orthorhombic Li4Ba3Sb4 [Immm], electrons in the conduction band by HSE06 + SOC -> thermoelectric power at 900 K and a carrier density of 1e+18 cm⁻³ -8 μV/K, thermoelectric power at 900 K and a carrier density of 1e+19 cm⁻³ -18 μV/K, thermoelectric power at 900 K and a carrier density of 1e+20 cm⁻³ -85 μV/K
orthorhombic AgBiZrS4 [Imma], valence-band holes by r2SCAN + SOC (remark: The undoped crystal's own electrons and holes change the coefficient by 10 μV/K or more up to 10¹⁸ per cm³ at 900 K, and the second set's often at heavier doping and lower temperature too. Those values hang on the gap, and on giving electrons and holes the same relaxation time. r2SCAN usually makes a gap too narrow. HSE06 gives these bands a gap of 1.32 eV) -> thermoelectric power at 900 K and a carrier density of 1e+18 cm⁻³ 491 μV/K, thermoelectric power at 900 K and a carrier density of 1e+19 cm⁻³ 460 μV/K, thermoelectric power at 900 K and a carrier density of 1e+20 cm⁻³ 268 μV/K, thermoelectric power at 900 K and a carrier density of 1e+21 cm⁻³ 91 μV/K
monoclinic Sr6TeSe5 [C2/m], valence-band holes by HSE06 + SOC -> thermoelectric power at 900 K and a carrier density of 1e+18 cm⁻³ 645 μV/K, thermoelectric power at 900 K and a carrier density of 1e+19 cm⁻³ 447 μV/K, thermoelectric power at 900 K and a carrier density of 1e+20 cm⁻³ 254 μV/K, thermoelectric power at 900 K and a carrier density of 1e+21 cm⁻³ 90 μV/K
monoclinic Sr3W2O9 [C2/c], valence-band holes by HSE06 + SOC -> thermoelectric power at 900 K and a carrier density of 1e+18 cm⁻³ 818 μV/K, thermoelectric power at 900 K and a carrier density of 1e+19 cm⁻³ 619 μV/K, thermoelectric power at 900 K and a carrier density of 1e+20 cm⁻³ 421 μV/K, thermoelectric power at 900 K and a carrier density of 1e+21 cm⁻³ 224 μV/K